compound  case  functional  remark  core-level W 4f7/2 binding energy (from the Fermi level, calibrated to one measured line) [eV]  core-level W 4f7/2 binding-energy shift (relative to the substrate's own line) [eV]
W(110) (clean surface)  surface W atom (bonded to 10 W, and to B of the adsorbate; level with the adsorbate-free surface's top heavy atom) beside the adsorbed product of the step B2H6 → H* + B2H5* (B2H6 dissociates at its B-H bond), 0.88 nm⁻² coverage  PBEsol ΔSCF on r²SCAN+rVV10 geometries  its lab check passed, but had no case like this; the product may have lower forms  31.15  -0.24